First-principles data

Q: What does r2SCAN meta-GGA give for CaMgCoSnS4 [P3m1]?
A: The V/N is 22.1 Å³ per atom.

Q: What does r2SCAN+rVV10 give for ZrSe₂S [P2₁/m, monoclinic]?
A: The ρ is 5.08 g cm⁻³, the ΔE vs. competing phases is 40 meV per atom and the atomisation energy per atom is 4.91 eV per atom.

Q: What does r2SCAN meta-GGA give for NdAlBi₂ [I4₁22, tetragonal]?
A: The V/N is 29.1 Å³ per atom.

Q: What does r2SCAN+rVV10 give for LiScTe2 [P-3m1]?
A: The modulus of rigidity is 27 GPa and the Young's modulus (Y) is 67 GPa.

Task: estimate the r2SCAN meta-GGA result for Ti₂RhCu₂Ge₂Si₂ [Pnma, orthorhombic].
Answer: V/N 14.4 Å³ per atom

Task: estimate the r2SCAN+rVV10 result for Mn₅AgAs₂ [Pmmn, orthorhombic].
Answer: heat of formation -0.27 eV per atom

Task: estimate the r2SCAN meta-GGA result for Sc₃Ga₂ [Immm, orthorhombic].
Answer: calculated energy band gap 0.00 eV

Q: What does r2SCAN+U give for Ni2IrO5 [P-1]?
A: The V/N is 11.4 Å³ per atom.